(0001) intermetallic BaThAu4 surface (space group P6/mmm, No. 191)
functional: r²SCAN+rVV10
vacuum work function: 1.94 eV

palladium phosphide sulfide (PdPS) (space group C2/c, No. 15)
functional: HSE06
computed min. direct gap: 2.05 eV
measured: PdPS (Pbcn): optical gap = 1.38 eV (single crystal, 298 K, optical transmission)

Ca4S3F2 (space group R-3m, No. 166)
functional: HSE06
computed min. direct gap: 4.71 eV

tantalum trisulphide (TaS3) (space group P2_1/m, No. 11)
functional: rev-vdW-DF2
magnetic moment: 0.00 μB/atom